DFT results

With r²SCAN+rVV10, we obtain for orthorhombic YO4N in Pcca a ΔE_hull of 0.0 meV/atom, a cohesion energy of 5.32 eV/atom and a density of 4.06 g cm⁻³.
With r²SCAN+rVV10, we obtain for monoclinic La4N2Se3 in C2/c a La 5d orbital occupancy per atom of 1.7, a lanthanum 5d band centre (filled states only, valence band top at zero) of -2.27 eV, a La 4f orbital occupancy per atom of 0.2, a lanthanum 4f band centre (filled states only, valence band top at zero) of -0.93 eV, a N 2p orbital occupancy per atom of 3.8 and a nitrogen 2p band centre (filled states only, valence band top at zero) of -1.01 eV.
Calculations on orthorhombic Ga4Zn3Ag4 in Pmmm with r²SCAN yield an ε′(633 nm) of -23 and an ε″(633 nm) of 18.
With r²SCAN, we obtain for triclinic Zn2Cu6Ge in P-1 a stiffness coefficient c44 of 35.1 GPa, a stiffness coefficient c55 of 31.5 GPa, a stiffness coefficient c66 of 52.0 GPa, a stiffness coefficient c14 of -0.2 GPa, a stiffness coefficient c15 of -30.7 GPa and a stiffness coefficient c16 of -2.1 GPa.